Simulation summary

formula & symmetry & system & method & bulk elastic modulus [GPa] \\
\hline
Y4Rh4Pb3Si & I4mm & - & GGA-PBEsol & 87 \\
In$_{5}$PtZr & P4/mmm, #123 & - & PET-MAD-S 1.6 (machine-learned potential) & 78 \\
K$_{2}$Fr$_{2}$OCl$_{2}$ & I4/mmm, #139 & - & optPBE-vdW & 16 \\
Mo$_{3}$HfC$_{2}$N$_{2}$ & P3m1, #156 & - & GGA-PBEsol & 330 \\
Mg4Rh4PbSi3 & I4mm & - & PET-MAD-S 1.6 (machine-learned potential) & 94 \\
VCoGe & F-43m & - & HSE & 206 \\
CuTaHf & P4/mmm, #123 & - & GGA-PBEsol & 162 \\
Sn$_{2}$SSe$_{3}$ & C2, #5 & - & GGA-PBEsol & 13 \\
Sn$_{2}$GeSi & P-4m2, #115 & - & GGA-PBEsol & 56 \\
Ag$_{2}$K$_{2}$SeTe & P-6m2, #187 & - & PET-OMAD-S (machine-learned potential) & 26 \\
HfAg$_{2}$BaS$_{4}$ & I222, #23 & - & r²SCAN & 38 \\
PbInScCl$_{6}$ & P312, #149 & - & GGA-PBEsol & 17 \\
ThHf$_{2}$O$_{3}$I$_{6}$ & Cm, #8 & - & MACE-MPA-0+D3(BJ) (machine-learned potential) & 36 \\
SrLaSb$_{2}$As$_{2}$ & Amm2, #38 & - & GGA-PBEsol & 53 \\
Mo3TiC2Sn2 & P3m1 & - & GGA-PBEsol & 183 \\
CrMoIr8 & P4/m & - & PET-OMat-S (machine-learned potential) & 320 \\
V$_{4}$NbZr & F-43m, #216 & - & PET-OMAD-S (machine-learned potential) & 147 \\
In$_{4}$AuNi & P4/mmm, #123 & - & GGA-PBEsol & 85 \\
NbTaSi$_{3}$C$_{5}$ & P3m1, #156 & - & GGA-PBEsol & 207 \\
Ag$_{2}$Rh$_{3}$Sb & P-3m1, #164 & - & GGA-PBEsol & 189 \\
Al$_{5}$PAsSb$_{3}$ & R3m, #160 & - & PET-OMat-S (machine-learned potential) & 56 \\
cubic perovskite BaNbO3 & Pm-3m & at 15 GPa & GGA-PBEsol & 253 \\
Mg4Cu3AgAl4 & P2/m & - & GGA-PBEsol & 87 \\
ThCs$_{2}$Cl$_{4}$Br$_{2}$ & C2/m, #12 & - & SevenNet-0+D3(BJ) (machine-learned potential) & 13 \\